Calculated properties

PBEsol run on CaPdTe in P-6m2, no. 187, on the lattice of SrPdTe finished: in-plane ρλ product = 51.19 10⁻¹⁶ Ω m², ρλ along the c-axis = 40.63 10⁻¹⁶ Ω m²
r2SCANh run on SrH2PbO2BrCl in Cm, no. 8, +3% uniaxial strain along [100], other dimensions held finished: calculated minimum direct band gap = 4.381 eV
LDA run on Ba2NiZn in R3m finished: DOS within ~0.2 eV of EF = 0.747 states/eV per atom, mean Fermi velocity ⟨vF⟩ = 3.248 10⁵ m/s
PBEsol run on Ta3NbN4 in P-6m2 finished: volume per atom = 11 Å^3/atom
PBEsol run on Hf2VAu in P4/mmm, no. 123 finished: in-plane ρλ product = 7.863 10⁻¹⁶ Ω m², ρλ along the c-axis = 11.47 10⁻¹⁶ Ω m², VRH Poisson's ratio = 0.390, longitudinal sound velocity vl (polycrystalline) = 3.746 km s⁻¹, shear sound speed (polycrystalline) = 1.593 km s⁻¹, Debye temperature derived from elastic moduli = 204.8 K
LDA run on NbCuZn in Cmcm, no. 63 finished: volume per atom = 14 Å^3/atom
PBEsol+D3(BJ) run on Sr2CaAl in P4mm, no. 99 finished: volume per atom = 36 Å^3/atom
PBEsol run on BeHg2Zn2Se5 in I-4m2, no. 119 finished: CBM effective mass = 0.05 m₀